DFT results

elementary step CH* -> C* + H* on the Mo(110) surface | harmonic transition-state theory on RPBE//rev-vdW-DF2 | log10 of the forward rate constant in s⁻¹ at 200 °C 0.9 | log10 of the forward rate constant in s⁻¹ at 300 °C 3.0 | log10 of the forward rate constant in s⁻¹ at 400 °C 4.5 | log10 of the reverse rate coefficient in s⁻¹ per surface site at 300 °C, for unit coverages of the reacting species 3.9
*CH₂CNHCH₂ → *CH₂CNHCH + *H over Rh(111) | harmonic transition-state theory on rev-vdW-DF2 (remark: this method missed its lab check on barriers) | log10 of the forward rate constant in s⁻¹ at 200 °C 7.6 | log10 of the forward rate constant in s⁻¹ at 300 °C 8.6 | log10 of the forward rate constant in s⁻¹ at 400 °C 9.4 | log10 of the reverse rate coefficient in s⁻¹ per surface site at 300 °C, for unit coverages of the reacting species 7.5
surface reaction Me-amd(ads) + N₂H₄(ads) → HMe-amd(ads) + NH₂NH(ads) on Ru(101̄5), HMe-amd: N,N'-dimethylacetamidine, Me-amd: N,N'-dimethylacetamidinate | harmonic transition-state theory on optB88-vdW//rev-vdW-DF2 (remark: the same calculation in rev-vdW-DF2 missed its lab check on barriers) | log10 of the forward rate constant in site⁻¹ s⁻¹ at 200 °C and unit coverages 2.8 | log10 of the forward rate constant in site⁻¹ s⁻¹ at 300 °C and unit coverages 4.2 | log10 of the forward rate constant in site⁻¹ s⁻¹ at 400 °C and unit coverages 5.3 | log10 of the reverse rate coefficient in s⁻¹ per surface site at 300 °C, for unit coverages of the reacting species 5.7
CCO* dissociation into CO* and C* on Ir(211) | harmonic transition-state theory on r²SCAN+rVV10//rev-vdW-DF2 (remark: the same calculation in rev-vdW-DF2 missed its lab check on barriers) | log10 of the forward rate constant in s⁻¹ at 200 °C 9.9 | log10 of the forward rate constant in s⁻¹ at 300 °C 10.5 | log10 of the forward rate constant in s⁻¹ at 400 °C 10.9 | log10 of the reverse rate coefficient in s⁻¹ per surface site at 300 °C, for unit coverages of the reacting species -0.8
*CH₂CH → *CH₂C + *H on theta-CuAl₂(001) (Al-terminated) | harmonic transition-state theory on optB88-vdW//rev-vdW-DF2 (remark: the same calculation in rev-vdW-DF2 missed its lab check on barriers) | log10 of the forward rate constant in s⁻¹ at 200 °C 1.8 | log10 of the forward rate constant in s⁻¹ at 300 °C 3.9 | log10 of the forward rate constant in s⁻¹ at 400 °C 5.3 | log10 of the reverse rate coefficient in s⁻¹ per surface site at 300 °C, for unit coverages of the reacting species 9.6
SiH₂F(a) → SiHF(a) + H(a) on the Si-terminated (111) face of TiSi₂, Strukturbericht C54 | harmonic transition-state theory on rev-vdW-DF2 (remark: this method missed its lab check on barriers) | log10 of the forward rate constant in s⁻¹ at 200 °C 11.4 | log10 of the forward rate constant in s⁻¹ at 300 °C 11.7 | log10 of the forward rate constant in s⁻¹ at 400 °C 11.9 | log10 of the reverse rate coefficient in s⁻¹ per surface site at 300 °C, for unit coverages of the reacting species 8.6